hydroxylated (101) face of α-cristobalite SiO2 with 4.9 OH nm⁻² present as single silanols, band of the Si-O stretch of OH bonded to Si (mixed with the bend of OH bonded to Si; motion of the slab's own bonds; the lower in wavenumber of 2 such; 2 modes per cell) at the reacting site after the step O-H* + HfCp2Me2 → O-Hf(C5H5)2Me* + CH4, simulation cell of 1.6 nm²
functional: rev-vdW-DF2
remark: such values missed their lab check in r2SCAN+rVV10; the product may have lower forms
mean harmonic wavenumber weighted by IR intensity: 874 cm^-1

AlN(10-10) with 1 ML OH atop surface Al and 1 ML H atop surface N (one per site), band of the Al-O stretch of O bonded to Al and Hf (mixed with the Hf-O stretch of O bonded to Al and Hf; one mode per cell) at the reacting site after the step O-H* + HfCl4 → O-HfCl3* + HCl, simulation cell of 0.9 nm²
functional: HSE06-D3(BJ)
remark: the product may have lower forms
harmonic frequency: 938 cm^-1

Ru(0001) with 0.25 ML of O in hcp hollows, (2×2), band of the rock of CH3 bonded to C (mixed with the C-C stretch of CH bonded to two C and Pt; the lower in wavenumber of 2 such; one mode per cell) at the reacting site after the step Pt(MeCp)Me3 → Pt(MeCp)Me2* + Me*, simulation cell of 1.0 nm²
functional: rev-vdW-DF2
remark: such values missed their lab check in r2SCAN+rVV10; the product may have lower forms
harmonic frequency: 955 cm^-1

wurtzite GaN [P6_3mc, #186], aluminum–boron complex (AlGa–BGa), charge +1, Cs symmetry, local vibrational mode: the 6th highest of 10 found about its light atoms, in a phonon gap
functional: r2SCAN meta-GGA
remark: its lab check passed, but had no case like this; further local modes may be missing
harmonic vibrational frequency: 418 cm^-1
mode wavenumber in the harmonic approximation (defect B as B-10 rather than B-11): 424 cm^-1

monoclinic HfO2 [P21/c], W on Hf's site next to interstitial H, charge 0, C1 symmetry, local vibrational mode: the 3rd highest of 3, a bend or wag of H across its bond to W
functional: RPBE at r2SCAN's lattice
harmonic vibrational frequency: 1037 cm^-1

Cl/Ge(001)-(2×1) (fully covered apart from the reacting sites), band of the antisymmetric deformation of SiH3 bonded to Ge (2 modes per cell) at the reacting site after the step SiH4(g) → SiH3* + H* (at the two atoms of one dimer (bare Ge and bare Ge)), simulation cell of 2.6 nm²
functional: rev-vdW-DF2
remark: the product may have lower forms
mean harmonic wavenumber weighted by IR intensity: 896 cm^-1

otherwise H-covered Si(110), band of the Si-H stretch of SiH bonded to three Si (the lower in wavenumber of 2 such; one mode per cell) at the reacting site after the step SiH3CH3(g) → SiH3* + CH3* (at two bonded surface atoms (bare Si and bare Si)), 1.3 nm² cell
functional: rev-vdW-DF2
remark: the product may have lower forms
harmonic frequency: 2067 cm^-1

hydroxylated monoclinic ZrO2(-111) (bridging OH density 4.5 nm⁻²), band of the Hf-O stretch of OH bonded to Hf and Zr (mixed with the bend of OH bonded to Hf and Zr; Hf-O stretch of O bonded to Hf and two Zr; one mode per cell) at the reacting site after the step O-H* + HfCl4 → O-HfCl3* + HCl, simulation cell of 1.3 nm²
functional: DFT (PBEsol)
remark: such values missed their lab check in r2SCAN+rVV10; the product may have lower forms; less sure, as it couples to atoms that were held
harmonic frequency: 581 cm^-1

zinc-blende InP [F-43m, #216], beryllium–phosphorus complex (BeIn–PIn), charge -1, Cs symmetry, local vibrational mode: the highest of 13 found about its light atoms
functional: PBEsol at r2SCAN's lattice
remark: further local modes may be missing; the cell may be too small
harmonic wavenumber for a supercell of 64 lattice sites with single-k-point sampling: 475 cm^-1

β-Si3N4(0001) with NH2 and NH coverages of 6.0 and 6.0 nm⁻², band of the scissor of NH2 bonded to Si (one mode per cell) at the reacting site before the step N-HfCl3* + N2H4 → N-HfCl2(NHNH2)* + HCl (earlier: HfCl4 binds at N-H and loses Cl as HCl), simulation cell of 1.5 nm²
functional: rev-vdW-DF2
remark: such values missed their lab check in r2SCAN+rVV10
harmonic frequency: 1509 cm^-1

HfZrO4 [Pc, #7], oxygen–oxygen complex (O_i–O_i), polar orthorhombic phase, Hf and Zr in alternate (001) planes, charge 0, at a 3-fold site of O, C1 symmetry, local vibrational mode: the highest of 2, mainly a stretch of O-O
functional: RPBE at r2SCAN's lattice
remark: its lab check passed, but had no case like this; the structure may be metastable in r2SCAN
harmonic vibrational frequency: 896 cm^-1

h-BN [P63/mmc], O on N's site next to interstitial H, at the measured lattice, charge +1, Cs symmetry, local vibrational mode: the only one, mainly a stretch of B-H
functional: RPBE
harmonic wavenumber for a supercell of 96 lattice sites with single-k-point sampling: 1825 cm^-1

O-covered W(110) (2×1, 0.5 ML, threefold hollows), band of the symmetric N-C stretch of CH3 bonded to N (one mode per cell) at the reacting site after the step SiMe3(NMe2) → SiMe3* + NMe2*, simulation cell of 1.1 nm²
functional: DFT (PBEsol)
remark: such values missed their lab check in r2SCAN+rVV10; the product may have lower forms
harmonic frequency: 917 cm^-1

4H-SiC, aluminum–carbon complex (Al_Si–C_i), 4H polytype, charge +3, Cs symmetry, local vibrational mode: the 2nd highest of 7 found about its light atoms, mostly of atoms other than the defect's C and Al
functional: HSE06 at r2SCAN's lattice
remark: further local modes may be missing
harmonic vibrational frequency: 1144 cm^-1

a-InGaZnO4 surface at a coverage of 6.9 OH/nm², band of the Si-O stretch of O bonded to Ga and Si (mixed with the Ga-O stretch of O bonded to Ga and Si; one mode per cell) at the reacting site before the step O-SiH2(NHtBu)* + H2O → O-SiH2(OH)* + tBuNH2 (earlier: SiH2(NHtBu)2 binds at O-H and loses NHtBu as tBuNH2), simulation cell of 1.2 nm²
functional: DFT (PBEsol)
remark: such values missed their lab check in r2SCAN+rVV10; one small patch, and a learned potential made the glass
harmonic frequency: 957 cm^-1

wurtzite ZnO [P6_3mc, #186], aluminum–lithium complex (AlZn–LiZn), charge 0, Cs symmetry, local vibrational mode: the 5th highest of 10, in a phonon gap
functional: r2SCAN meta-GGA
remark: its lab check passed, but had no case like this
harmonic vibrational frequency: 366 cm^-1
¹⁸O-labelled mode wavenumber in the harmonic approximation (label replacing one ¹⁶O at 1.96 Å from the Li of the defect): 364 cm^-1

clean Mo(110) surface, band of the antisymmetric deformation of CH3 bonded to Al and Mo (the lower in wavenumber of 2 such; one mode per cell) at the reacting site after the step AlHMe2 → AlMe2* + H*, simulation cell of 1.1 nm²
functional: DFT (PBEsol)
remark: such values missed their lab check in r2SCAN+rVV10; the product may have lower forms
harmonic frequency: 1228 cm^-1

hydroxylated hexagonal La2O3(0001) surface with 10.0 OH/nm², band of the bend of OH bonded to Hf and two La (the highest in wavenumber of 3 such; one mode per cell) at the reacting site before the step O-H* + O-HfCl3* → (O)2HfCl2* + HCl (earlier: HfCl4 binds at O-H and loses Cl as HCl), simulation cell of 1.2 nm²
functional: rev-vdW-DF2
remark: such values missed their lab check in r2SCAN+rVV10; one of several forms of this termination
harmonic frequency: 828 cm^-1

clean 2×1-reconstructed Si0.25Ge0.75(001) surface, band of the symmetric As-H stretch of AsH2 bonded to Si (one mode per cell) at the reacting site after the step AsH3(g) → AsH2* + H* (at the two atoms of one dimer (bare Si and bare Si)), simulation cell of 2.5 nm²
functional: DFT (PBEsol)
remark: the product may have lower forms
harmonic frequency: 2062 cm^-1